Simulation summary

r²SCAN gives KTiH3 (Pm-3m, no. 221) (remark: not the ground state) a calculated band gap of 0.00 eV.
GGA-PBEsol predicts that Zn2SnGeO6 (R3) (+1.6% biaxial strain in the (0001) plane) has a strain perpendicular to the (0001) plane of -1.409 %.
LDA predicts that tellurium (Te) (Pm-3m, no. 221) (-1% biaxial strain in the (001) plane) has a crystallographic density D_x of 6.943 g/cm3, a mean nearest-neighbor separation of 3.108 Å, a shortest center-to-vertex distance in the Te coordination polyhedron of 3.108 Å, a distance from Te to its farthest first-shell neighbor of 3.158 Å and a strain perpendicular to the (001) plane of 0.582 %. As measured, unstrained Te (trigonal, P3121) has a density of 6.2 g/cm³.
r²SCAN gives MgGeO3 (R32) (+0.8% biaxial strain in the (11-20) plane) a strain perpendicular to the (11-20) plane of -0.554 %.